formula	case	method	remark	quadrupolar coupling C_Q(²H) [MHz]	EFG tensor asymmetry
amorphous ternary oxide containing gallium and zinc in a mole ratio of 2 to 1	H atom (of a hydroxyl; nearest O at 0.976 and 2.01 Å; its O has Ga at 2.00 Å (which has 5 O), Ga at 2.14 Å (5 O), Zn at 2.15 Å (4 O)) at interstitial H (charge -1; as a hydroxyl; nearest metals Ga at 2.5 Å, Zn at 2.6 Å, Ga at 2.7 Å, Zn at 2.7 Å and Zn at 2.9 Å)	LAK on r2SCAN geometries	such values missed their lab check, which had only other elements; a learned potential made the glass; metals trap two of the electrons; includes a lasting rearrangement of the glass	0.259	0.02
amorphous oxide with a metal composition of In:Ga:Zn = 10:1:1	H atom (neighbours In at 1.85 Å (which has 4 O), Zn at 1.87 Å (4 O), In at 2.34 Å (3 O); nearest O at 2.42 and 2.47 Å) at an O vacancy with one H 3.6 Å away (charge -1; as H on metal; the missing O was bonded to 3 In and 1 Zn; the metals nearest to the vacant site are In at 1.7 Å, In at 2.0 Å, In at 2.3 Å, In at 3.5 Å and In at 3.9 Å)	LAK on r2SCAN geometries	such values missed their lab check, which had only other elements; a learned potential made the glass; it may ionize in a larger cell; metals trap two of the electrons, and in HSE06 such forms are almost never as stable as charge +1	-0.038	0.88